Computed values

[rev-vdW-DF2] adsorbed SiF₂ on Si-terminated NbSi₂(10-12) (remark: this method missed its lab check): adsorbate binding energy (negative = attractive) = -1.80 eV, E_f [HF(g)/SiH₄(g)/H₂(g) reference] = -2.90 eV